Relaxed structures from a DFT study of the aqueous equilibrium [Co(CH2N5)(H2O)5]²⁺ ⇌ [Co(CH2N5)(OH)(H2O)4]⁺ + H⁺; ligand, in any protonation state: 5-aminotetrazolate

They can include metastable forms and fragments. Learned potentials proposed many of the starting structures.

A dissolved species with 12 outer waters (1 C, 1 Co, 36 H, 5 N and 17 O atoms, charge +2, singlet), relaxed in B3LYP-D4 in a continuum of water:
60
pbc="F F F"
Co -0.403 -0.103 -0.218
N 2.158 -1.67 -1.987
C 0.878 -1.934 -2.239
N -0.199 -1.426 -1.609
N -1.294 -2.01 -2.143
N -0.956 -2.83 -3.058
N 0.388 -2.806 -3.144
H 2.302 -0.89 -1.33
H 2.885 -1.994 -2.634
O -0.551 1.3 -1.575
O -0.73 1.232 1.166
O -0.359 -1.529 1.063
O 1.44 0.174 -0.119
O -2.353 -0.28 -0.381
H 0.44 -2.119 0.922
H -2.869 -0.367 0.472
H 1.766 -0.039 0.778
H 0.278 1.845 -1.599
H 0.054 1.831 1.316
H 0.924 -3.396 -3.837
H -2.553 -1.057 -0.94
H -1.414 1.861 0.764
H -0.281 -1.252 2.016
H -1.263 1.923 -1.281
O 1.978 -4.24 -4.815
H 2.815 -3.76 -4.606
H 1.83 -4.102 -5.763
O 1.03 3.246 1.386
H 1.721 3.348 2.058
H 1.496 3.167 0.519
O 1.826 2.51 -1.102
H 1.875 1.581 -0.703
H 2.592 2.617 -1.684
O -4.814 2.066 0.577
H -4.584 1.252 1.081
H -5.287 2.631 1.208
O 0.047 -1.024 3.685
H -0.676 -0.392 3.909
H -0.107 -1.817 4.222
O 4.122 -2.759 -3.897
H 4.534 -2.141 -4.522
H 4.861 -3.273 -3.533
O 1.897 -2.943 0.912
H 2.255 -2.829 0.015
H 2.336 -2.243 1.447
O -1.986 0.759 3.582
H -2.163 1.55 4.114
H -1.513 1.07 2.776
O -3.832 -0.223 1.822
H -3.282 0.061 2.592
H -4.338 -0.997 2.112
O 2.476 -0.677 2.406
H 3.229 -0.353 2.922
H 1.711 -0.711 3.022
O -1.053 5.032 0.875
H -0.28 4.492 1.159
H -1.415 5.406 1.693
O -2.308 2.836 -0.159
H -3.252 2.675 0.096
H -2.029 3.717 0.19

A dissolved species (1 C, 1 Co, 11 H, 5 N and 5 O atoms, charge +1, singlet), relaxed in B3LYP-D4 in a continuum of water:
23
pbc="F F F"
Co -0.479 0.808 -0.144
N -0.153 -2.443 0.886
C 0.911 -1.755 0.502
N 0.933 -0.468 0.102
N 2.206 -0.16 -0.223
N 2.969 -1.162 -0.046
N 2.193 -2.171 0.409
H -0.069 -3.401 1.209
H -1.027 -1.893 0.936
O 0.775 1.946 -1.212
O -0.969 -0.103 -1.861
O -1.751 -0.255 0.697
O -1.872 2.157 -0.483
O -0.064 1.712 1.413
H 2.587 -3.088 0.626
H 0.805 2.851 -0.856
H 1.678 1.588 -1.088
H -1.189 0.526 -2.569
H -1.767 -0.646 -1.738
H -1.819 0.087 1.602
H -1.738 2.93 0.094
H -2.715 1.766 -0.189
H 0.554 1.176 1.932

A dissolved species (1 C, 1 Co, 11 H, 5 N and 5 O atoms, charge +1, singlet), relaxed in B3LYP-D4 in a continuum of water:
23
pbc="F F F"
Co 0.456 0.071 -1.005
N -2.271 0.08 3.41
C -1.368 -0.28 2.451
N -1.189 0.368 1.289
N -0.274 -0.378 0.671
N 0.094 -1.403 1.379
N -0.581 -1.378 2.522
H -2.096 -0.294 4.339
H -2.562 1.055 3.404
O 1.195 0.586 -2.749
O 1.873 1.138 -0.09
O -0.813 -0.87 -1.942
O -0.642 1.663 -1.009
O 1.609 -1.477 -0.904
H 1.414 -1.925 -0.048
H -1.288 1.606 -1.736
H -1.399 -1.334 -1.324
H 2.155 0.447 -2.832
H 2.757 0.736 -0.148
H 0.786 0.054 -3.455
H 1.965 2.036 -0.454
H 1.352 -2.114 -1.595
H -1.172 1.614 -0.174

A dissolved species (1 C, 1 Co, 11 H, 5 N and 5 O atoms, charge +1, singlet), relaxed in B3LYP-D4 in a continuum of water:
23
pbc="F F F"
Co 0.228 0.287 0.876
N -1.594 0.388 -2.028
C -0.532 -0.396 -1.933
N 0.288 -0.512 -0.87
N 1.232 -1.427 -1.177
N 1.056 -1.877 -2.354
N -0.034 -1.253 -2.853
H -2.145 0.427 -2.88
H -1.763 0.985 -1.201
O -1.161 -1.051 1.418
O 1.611 -1.025 1.492
O -1.157 1.443 0.431
O 0.214 1.008 2.708
O 1.526 1.535 0.463
H -0.374 -1.451 -3.795
H -2.032 -0.622 1.477
H -0.993 -1.424 2.3
H 1.928 -1.513 0.703
H 2.392 -0.552 1.829
H -0.732 2.3 0.27
H -0.581 1.566 2.794
H 0.964 1.618 2.826
H 1.661 1.545 -0.496

A dissolved species (1 C, 1 Co, 11 H, 5 N and 5 O atoms, charge +1, singlet), relaxed in B3LYP-D4 in a continuum of water:
23
pbc="F F F"
Co -0.165 0.749 0.657
N -0.92 -1.344 -2.004
C 0.264 -1.437 -1.409
N 0.697 -0.698 -0.372
N 1.96 -1.083 -0.097
N 2.334 -2.007 -0.89
N 1.296 -2.252 -1.72
H -1.606 -0.759 -1.502
H -1.201 -2.03 -2.698
O 0.115 1.981 -0.818
O -0.397 -0.468 2.154
O -1.837 0.245 0.02
O 1.649 1.242 1.332
O -0.822 2.172 1.655
H 1.648 1.421 2.288
H -0.432 1.74 -1.588
H -1.222 -0.963 1.995
H -2.403 1.031 -0.011
H 2.262 0.492 1.191
H -1.768 2.038 1.816
H 1.357 -2.964 -2.449
H -0.238 2.835 -0.505
H -0.569 0.059 2.955

A dissolved species (1 C, 1 Co, 11 H, 5 N and 5 O atoms, charge +1, singlet), relaxed in B3LYP-D4 in a continuum of water:
23
pbc="F F F"
Co 0.052 -1.042 0.629
N -0.352 3.437 -2.043
C 0.113 2.219 -1.631
N -0.385 1.522 -0.597
N 0.327 0.394 -0.624
N 1.196 0.382 -1.589
N 1.094 1.529 -2.255
H -0.843 3.985 -1.341
H 0.29 3.979 -2.615
O -1.171 -1.895 -0.599
O 1.529 -1.996 -0.187
O -1.401 -0.018 1.373
O 1.334 -0.264 1.847
O -0.161 -2.458 1.813
H -1.302 0.176 2.322
H 1.125 0.646 2.127
H 1.267 -2.874 -0.516
H -1.902 -1.32 -0.89
H -0.97 -2.32 2.329
H -1.586 -2.645 -0.132
H 1.312 -0.808 2.656
H -1.382 0.853 0.899
H 1.815 -1.48 -0.975

A dissolved species (1 C, 1 Co, 11 H, 5 N and 5 O atoms, charge +1, singlet), relaxed in B3LYP-D4 in a continuum of water:
23
pbc="F F F"
Co 0.257 -0.728 -0.66
N 0.987 1.928 1.484
C -0.272 1.572 1.262
N -0.7 0.574 0.468
N -2.047 0.537 0.553
N -2.477 1.442 1.338
N -1.393 2.107 1.796
H 1.692 1.461 0.899
H 1.201 2.755 2.032
O -0.188 0.321 -2.236
O -1.469 -1.698 -0.933
O 1.836 0.221 -0.448
O 0.638 -1.827 0.894
O 1.163 -1.975 -1.707
H 0.507 -2.565 -2.109
H 0.133 -0.176 -3.011
H -1.484 -2.569 -0.501
H 2.522 -0.294 -0.898
H 1.162 -2.573 0.547
H -2.177 -1.175 -0.5
H 1.238 -1.355 1.5
H 0.355 1.13 -2.218
H -1.485 2.887 2.449

A dissolved species (1 C, 1 Co, 11 H, 5 N and 5 O atoms, charge +1, singlet), relaxed in B3LYP-D4 in a continuum of water:
23
pbc="F F F"
Co 0.535 0.454 0.119
N -2.231 -1.391 0.008
C -1.235 -1.65 -0.926
N -0.061 -0.99 -0.968
N 0.603 -1.448 -2.037
N -0.143 -2.334 -2.621
N -1.305 -2.492 -1.952
H -1.937 -1.594 0.967
H -3.093 -1.893 -0.205
O 0.154 -0.606 1.691
O 1.045 1.985 1.249
O -1.317 1.179 0.114
O 2.251 -0.223 0.086
O 0.894 1.487 -1.474
H 0.976 -1.061 1.953
H -0.138 -0.093 2.466
H 1.441 1.736 2.103
H 1.683 2.59 0.83
H -1.5 1.704 0.912
H -1.961 0.418 0.125
H 2.801 0.362 0.63
H 0.694 2.436 -1.384
H 1.843 1.424 -1.686

A dissolved species (1 C, 1 Co, 9 H, 5 N and 4 O atoms, charge +1, quintet), relaxed in B3LYP-D4 in a continuum of water:
20
pbc="F F F"
Co -0.22 -1.24 -0.308
N -0.107 2.329 -0.815
C 0.293 1.787 0.326
N 0.3 0.479 0.661
N 0.79 0.396 1.926
N 1.079 1.547 2.377
N 0.782 2.437 1.405
H -0.446 1.71 -1.554
H -0.066 3.334 -0.952
O 0.103 -2.242 1.562
O -1.994 -1.653 -0.216
O 1.185 -1.981 -1.145
O -0.78 -0.123 -2.108
H 0.932 3.439 1.538
H 0.565 -1.609 2.149
H 0.691 -3.011 1.478
H -2.232 -2.121 0.602
H 1.068 -2.772 -1.699
H -1.7 -0.321 -2.355
H -0.241 -0.384 -2.873

A dissolved species (1 C, 1 Co, 11 H, 5 N and 5 O atoms, charge +1, quintet), relaxed in B3LYP-D4 in a continuum of water:
23
pbc="F F F"
Co -0.685 -0.771 -0.181
N -0.225 2.682 0.462
C 0.644 1.825 0.987
N 0.636 0.488 0.841
N 1.68 0.001 1.547
N 2.324 0.943 2.115
N 1.701 2.097 1.784
H -0.085 3.683 0.556
H -0.895 2.294 -0.215
O -1.614 -2.198 -1.514
O 0.577 -2.394 0.537
O -1.832 -1.183 1.185
O -1.474 0.717 -1.032
O 0.805 -0.852 -1.809
H 2.04 2.998 2.123
H -1.302 -2.101 -2.429
H -2.58 -2.107 -1.558
H 0.961 -2.972 -0.142
H 1.332 -1.999 1.015
H -2.565 -0.551 1.271
H -2.031 0.465 -1.786
H 1.704 -1.081 -1.52
H 0.885 0.016 -2.238

A dissolved species (1 C, 1 Co, 9 H, 5 N and 4 O atoms, charge +1, quintet), relaxed in B3LYP-D4 in a continuum of water:
20
pbc="F F F"
Co 0.62 0.275 -0.209
N -1.273 -2.103 1.297
C -1.986 -1.115 0.804
N -1.433 -0.038 0.149
N -2.426 0.727 -0.191
N -3.589 0.155 0.234
N -3.345 -0.965 0.842
H -0.196 -2.024 1.16
H -1.744 -2.875 1.773
O 2.749 0.64 -0.653
O 0.668 2.119 0.713
O 1.094 -1.349 0.699
O 0.406 0.465 -2.247
H 2.963 1.55 -0.918
H 3.335 0.454 0.098
H 1.383 2.741 0.502
H -0.148 2.643 0.773
H 2.003 -1.679 0.686
H 1.199 0.429 -2.808
H -0.28 -0.049 -2.703

A dissolved species (1 C, 1 Co, 7 H, 5 N and 3 O atoms, charge +1, quintet), relaxed in B3LYP-D4 in a continuum of water:
17
pbc="F F F"
Co -0.052 -1.468 -0.441
N 0.699 1.629 1.091
C -0.221 1.553 0.139
N -0.613 0.455 -0.541
N -1.573 0.84 -1.421
N -1.787 2.088 -1.322
N -0.963 2.564 -0.36
H 0.906 2.516 1.542
H 1.18 0.779 1.382
O 0.984 -1.752 -1.866
O -1.42 -2.332 0.31
O 1.305 -1.269 1.109
H -0.959 3.552 -0.104
H 0.906 -2.605 -2.328
H -1.634 -3.225 -0.015
H 2.198 -1.596 0.897
H 1.042 -1.727 1.928

A dissolved species (1 C, 1 Co, 11 H, 5 N and 5 O atoms, charge +1, singlet), relaxed in B3LYP-D4 in a continuum of water:
23
pbc="F F F"
Co 0.452 0.081 -1.009
N -2.271 0.094 3.409
C -1.37 -0.268 2.449
N -1.186 0.383 1.29
N -0.275 -0.366 0.669
N 0.086 -1.396 1.373
N -0.59 -1.372 2.516
H -2.101 -0.288 4.336
H -2.555 1.07 3.408
O 1.197 0.591 -2.752
O 1.858 1.161 -0.092
O -0.819 -0.859 -1.945
O -0.649 1.671 -1.019
O 1.602 -1.47 -0.909
H 1.402 -1.923 -0.057
H -1.306 1.597 -1.735
H -1.401 -1.326 -1.327
H 2.156 0.438 -2.832
H 2.672 0.655 0.077
H 0.784 0.061 -3.457
H 2.134 1.938 -0.609
H 1.348 -2.102 -1.607
H -1.167 1.631 -0.177

A dissolved species with 12 outer waters (1 C, 1 Co, 35 H, 5 N and 17 O atoms, charge +1, singlet), relaxed in B3LYP-D4 in a continuum of water:
59
pbc="F F F"
Co -0.22 0.599 -0.739
N -3.925 1.141 2.852
C -2.84 0.638 2.196
N -2.378 1.088 1.021
N -1.365 0.261 0.748
N -1.2 -0.63 1.673
N -2.123 -0.429 2.611
H -3.99 0.914 3.841
H -4.18 2.099 2.625
O 0.938 1.017 -2.255
O 0.942 1.572 0.512
O -1.358 -0.288 -1.931
O -1.141 2.297 -1.038
O 0.78 -1.002 -0.482
H 1.35 -0.974 0.331
H -1.622 2.26 -1.921
H -1.985 -0.873 -1.455
H 1.904 1.053 -1.968
H 1.67 1.028 0.901
H 0.885 0.266 -2.89
H 1.283 2.43 0.165
H 0.231 -1.845 -0.47
H -1.846 2.32 -0.348
O 1.729 -1.029 4.113
H 0.787 -1.092 4.415
H 2.158 -0.431 4.743
O -0.512 -3.285 -0.494
H -0.021 -3.726 -1.23
H -0.175 -3.599 0.371
O -2.406 1.713 -3.272
H -1.899 1.857 -4.086
H -2.097 0.829 -2.915
O 0.086 -3.154 2.182
H 0.993 -3.023 2.495
H -0.247 -2.245 2.001
O 0.734 -3.969 -2.817
H 1.688 -4.128 -2.762
H 0.647 -3.046 -3.164
O 2.378 -0.423 1.57
H 3.32 -0.634 1.483
H 2.125 -0.638 2.509
O 1.142 4.009 -0.654
H 0.263 3.727 -0.977
H 0.975 4.768 -0.074
O 3.636 3.853 -1.817
H 2.714 4.011 -1.511
H 3.648 4.129 -2.746
O -0.881 -1.297 4.945
H -1.106 -0.711 5.684
H -1.447 -0.991 4.19
O -3.037 -2.228 -0.723
H -3.348 -1.984 0.162
H -2.194 -2.716 -0.571
O 0.316 -1.35 -3.63
H -0.018 -1.266 -4.535
H -0.442 -1.072 -3.03
O 3.476 1.143 -1.568
H 3.638 2.119 -1.643
H 3.566 0.94 -0.624

A dissolved species with 12 outer waters (1 C, 1 Co, 33 H, 5 N and 16 O atoms, charge +1, quintet), relaxed in B3LYP-D4 in a continuum of water:
56
pbc="F F F"
Co 0.142 -0.058 0.349
N -2.27 -2.151 1.49
C -2.755 -1 1.086
N -1.972 0.056 0.68
N -2.803 1.006 0.367
N -4.075 0.582 0.563
N -4.074 -0.64 1.001
H -1.179 -2.204 1.484
H -2.921 -2.913 1.787
O 2.346 -0.144 -0.059
O 0.545 1.91 0.809
O 0.259 -1.731 1.344
O -0.091 -0.399 -1.664
H 2.714 0.753 -0.223
H 2.873 -0.541 0.68
H 1.391 2.246 0.409
H -0.164 2.542 0.513
H 0.923 -2.361 1.002
H 0.624 -0.962 -2.044
H -0.975 -0.795 -1.924
O 2.828 2.513 -0.471
H 3.527 3.091 -0.134
H 2.597 2.834 -1.386
O -4.065 -4.141 2.289
H -3.664 -4.868 2.791
H -4.503 -4.574 1.539
O 0.94 1.733 3.59
H 0.805 1.877 2.628
H 1.683 2.308 3.827
O 3.599 -1.455 1.96
H 4.48 -1.232 2.294
H 2.957 -1.275 2.699
O -2.537 -1.194 -2.287
H -2.618 -1.85 -2.996
H -2.845 -0.339 -2.685
O 1.974 3.284 -2.907
H 2.431 2.856 -3.647
H 1.062 2.899 -2.907
O 2.163 -1.894 -2.08
H 2.452 -1.209 -1.426
H 2.78 -1.835 -2.824
O -3.127 1.274 -3.306
H -2.248 1.689 -3.141
H -3.744 1.76 -2.738
O 1.513 -1.017 3.627
H 0.967 -1.301 2.844
H 1.356 -0.047 3.683
O -0.552 2.204 -2.658
H -0.307 1.312 -2.326
H -0.838 2.696 -1.856
O -1.451 3.327 -0.274
H -1.804 4.19 -0.012
H -2.136 2.649 -0.054
O 2.406 -3.481 0.358
H 2.403 -3.103 -0.543
H 2.975 -2.876 0.877
